Within harmonic transition-state theory on RPBE//rev-vdW-DF2, dissociation of adsorbed cyclo[C(CHC)CHCHCHCHCH] into cyclo[C(CC)CHCHCHCHCH]* and H* on Mo(111) is found to have a 200 °C forward rate constant, log10(k/s⁻¹) of 3.1, a 300 °C forward rate constant, log10(k/s⁻¹) of 5.0, a 400 °C forward rate constant, log10(k/s⁻¹) of 6.3 and a common logarithm of the rate constant of the back reaction in s⁻¹ per site, at 300 °C and unit coverages of 3.2.

the elementary step SiCl₂* → SiCl* + Cl* on Si-covered Ru(0001) with 15.7 preadsorbed Si atoms per nm² (1.02 nm² cell) was studied in harmonic transition-state theory on optB88-vdW//rev-vdW-DF2 (remark: the same calculation in rev-vdW-DF2 missed its lab check on clean surfaces' barriers; the layer is metastable), where its 200 °C forward rate constant, log10(k/s⁻¹) equals 9.0, its 300 °C forward rate constant, log10(k/s⁻¹) equals 9.6, its 400 °C forward rate constant, log10(k/s⁻¹) equals 10.0, its common logarithm of the rate constant of the back reaction in s⁻¹ per site, at 300 °C and unit coverages equals 8.8 and its log10 of the reaction probability per incident gas molecule at 300 °C equals 0.0.

the elementary step SiHCH₃* → CH₃* + SiH* on CoSi(100) with mixed Co/Si termination was studied in harmonic transition-state theory on RPBE//rev-vdW-DF2, where its 200 °C forward rate constant, log10(k/s⁻¹) equals 1.1, its 300 °C forward rate constant, log10(k/s⁻¹) equals 3.1, its 400 °C forward rate constant, log10(k/s⁻¹) equals 4.5 and its common logarithm of the rate constant of the back reaction in s⁻¹ per site, at 300 °C and unit coverages equals 8.4.

Within harmonic transition-state theory on RPBE//rev-vdW-DF2, AlH(CH₃)I(ads) → AlHI(ads) + CH₃(ads) on γ-TiAl(110) with Al termination is found to have a 200 °C forward rate constant, log10(k/s⁻¹) of 8.2, a 300 °C forward rate constant, log10(k/s⁻¹) of 8.9, a 400 °C forward rate constant, log10(k/s⁻¹) of 9.4, a common logarithm of the rate constant of the back reaction in s⁻¹ per site, at 300 °C and unit coverages of 10.7 and a log10 of the reaction probability per incident gas molecule at 300 °C of 0.0.